atomic N adsorbed on bare β-Ga2O3(010), θ = 0.73 nm⁻² / r2SCAN+rVV10 (remark: the surface is metastable, as it has a lower form; a bond of the surface opens) / E_def(surface) 3.32 eV / adsorbate-surface interaction energy E_int at the adsorbed geometry -5.63 eV / nonlocal correlation contribution to the adsorption energy (dispersion) -0.08 eV / ΔZPE_ads 0.11 eV / highest harmonic wavenumber of the adsorbate 1149 1/cm
PSc3 (Pnma, No. 62), structure optimized with r2SCAN, axes chosen so that b > a > c / HSE06 + Boltzmann transport with a constant mean free path (remark: not checked against measurements) / three-axis-averaged transverse orbital Δρ/ρ(0) at Bℓ = 100 T nm (ℓ the mean free path) 5.5 % / three-axis-averaged transverse orbital Δρ/ρ(0) at Bℓ = 1000 T nm (ℓ the mean free path) 150 % / orbital Δρ_∥/ρ_0 averaged over three axes at Bℓ = 100 T·nm 2.1 % / orbital Δρ_∥/ρ_0 averaged over three axes at Bℓ = 1000 T·nm 24 %
[NbO(C6H5O2)(OH)2(H2O)] (solvent: water), octahedral, singlet, ligand bound by 1 phenolic O and 1 phenolic OH, protonated at coordinated phenolic O; ligand, in any protonation state: catecholate / ωB97M-V/SMD//B3LYP-D4 with 12 explicit outer waters / total IAO charge on the outer water molecules 0.18 e
iridium (111) surface, bare before adsorption, with 3.9 × 10¹⁴ Br atoms/cm² adsorbed, removal of one surface atom as IrBr3(g), 0.76 nm² slab cell / RPBE//r2SCAN+rVV10 (remark: not checked against measurements; an upper bound) / removal energy at the easiest site found, with any ligands taken from the surface 5.77 eV
clean Co(0001) single-crystal surface, ordered monolayer of the alcohol C8H18O (R-OH → RO* + ½ H2, R = octyl), grafting density 4.76 molecules/nm², 1 per simulation cell / BEEF-vdW on rev-vdW-DF2 geometries (remark: not checked against measurements; uncertain by about 0.2 μB) / Δμ_spin of the ferromagnetic slab (coated − uncoated) 0.0 μB per molecule
the gas-phase dissociation GaMe2(OPh)⁻ → GaMe(OPh) + CH3⁻ / ωB97M-V//ωB97X-D3(BJ) (remark: not checked against measurements) / D(0 K) 3.59 eV
the gas-phase reaction Ir(Me-amd)(CO)2 → Ir(Me-amd)(CO) + CO, Me-amd: N,N'-dimethylacetamidinate / a collision-limit estimate on r2SCAN-D4//PBE0-D3(BJ) with Lindemann falloff (remark: not checked against measurements) / log10 of an upper bound on the rate constant in s⁻¹ at 300 °C, in 100 Pa of N2 -9.4
O-vacancy defect near the interface of an amorphous ZrO2 film on amorphous Al2O3, d = 1.7 Å from interface 2 into a-ZrO2, first shell 1 Al / 2 Zr / DFT-HSE06 (remark: one site in one model; the glass itself may hold the carrier; a nearby site is lower; a lower state of another sort isn't counted; includes a wider rearrangement of the stack; the carrier is trapped on other atoms nearby; not converged with the cell's size; a lower structure may be missing; this method missed its lab check) / thermodynamic transition level ε(+2/+1) relative to the valence band maximum of amorphous ZrO2 4.10 eV / E_C − E_t (+2/+1, a-ZrO2) 0.97 eV / thermodynamic transition level ε(+2/+1) relative to the valence band maximum of amorphous Al2O3 3.71 eV / E_C − E_t (+2/+1, a-Al2O3) 1.73 eV
3C-CSi, Mo dopant on a C site, under the most favourable growth conditions for the dopant, Δμ_Mo = -0.31 eV and Δμ_C = -0.04 eV relative to the elemental phases / r2SCAN with HSE06 band edges (remark: not converged with the cell's size; an unsure finite-size correction; not checked against measurements) / defect formation energy at the valence band maximum (q = +4) 5.54 eV / defect formation energy at the valence band maximum (q = +3) 5.41 eV
isolated neutral O–Mo diatomic system, lowest state found, φ defined by V(r) = (Z_1Z_2e²/4πε_0r)φ(r) / scalar-relativistic r2SCAN (remark: not checked against measurements) / Coulomb screening function at an internuclear distance of 0.45 Å 0.0858 / Coulomb screening function at an internuclear distance of 0.5 Å 0.0709 / Coulomb screening function at an internuclear distance of 0.6 Å 0.0479 / Coulomb screening function at an internuclear distance of 0.7 Å 0.0309 / Coulomb screening function at an internuclear distance of 0.8 Å 0.0194 / Coulomb screening function at an internuclear distance of 0.9 Å 0.0120
SiHCl2 adsorbed on the (110) facet of Mo3Si with Si as the terminating layer / rev-vdW-DF2 / shortest Si–Mo bond length between adsorbate and surface 2.49 angstrom / shortest adsorbate-surface Si-Si bond length 2.75 angstrom / shortest H–Mo bond length between adsorbate and surface 1.85 angstrom / Cl-Si bond length of the adsorbed species 2.12 angstrom / Si-H bond length of the adsorbed species 1.69 angstrom
the aqueous cleavage of the Ge-N bond of Ge(OH)3-NHGe(OH)3 (a cluster model of the oxidised surface of a nitride of Ge) by H2O2 (keeping its O-O bond), 3 further explicit waters, etchant at 1 mol/L, associative path / ωB97M-V/SMD//B3LYP-D4 (remark: this method missed its lab check) / complexation free energy at 25 °C (reactant complex minus separated reactants) 11.6 kJ mol⁻¹ / ΔG of the first intermediate (adduct) vs. separated reactants at 25 °C 54.6 kJ mol⁻¹ / G(TS2) − G(separated reactants) for H transfer at 25 °C 57.7 kJ mol⁻¹ / second-intermediate free energy referenced to the free reactants (adduct, 25 °C) 8.9 kJ mol⁻¹ / Gibbs free energy of TS3 (Ge-N bond cleavage) relative to the separated reactants at 25 °C 30.4 kJ mol⁻¹ / ΔG_PC relative to isolated reactants (T = 25 °C) 10.5 kJ mol⁻¹